{"compound": "clean (10-10) facet of AlN", "system": "ordered monolayer of the thiol C12H23F3S (R-SH → RS* + H*, R = 12,12,12-trifluorododecyl, H* on a surface anion), surface density 3.24 molecules per nm², 1 in each cell", "method": "BEEF-vdW on rev-vdW-DF2 geometries", "remark": "this kind of calculation missed its lab check; such changes were mostly too negative", "work function shift relative to the uncoated surface, from the vacuum potential step in the absence of band bending [eV]": 0.08}
{"compound": "(111) face of bare nickel", "system": "ordered monolayer of the phosphonic acid C6H7O3P (R-PO(OH)2 → RPO3H* + ½ H2, R = phenyl), surface density 3.85 molecules per nm², 2 in each cell", "method": "BEEF-vdW on rev-vdW-DF2 geometries", "remark": "this kind of calculation missed its lab check; such changes were mostly too negative", "WF shift vs. uncoated substrate [eV]": -1.69}